DFT results

transition-state theory on optB88-vdW//r²SCAN+rVV10 (no better than guessing on published processes) predicts that the initial uptake of tricarbonyl(trimethylenemethane)ruthenium after the inhibitor bis(dimethylamino)dimethylsilane (100 Pa; a full layer wherever it stays) on pristine Ru(0001) against hydroxylated m-ZrO2(-111) carrying 4.5 μ-OH per nm² (under 10 Pa of precursor) (remark: r2SCAN+rVV10 missed its lab check on sticking probabilities; first steps on ideal surfaces, not a film's selectivity; this approach missed its lab check on selectivity; uptake on Ru(0001) may be too high; uptake on ZrO2 may be too low) has a log10 of the relative uptake rate on Ru(0001) versus ZrO2 at 150 °C of 42.2 and a log10 of the relative uptake rate on Ru(0001) versus ZrO2 at 250 °C of 34.0.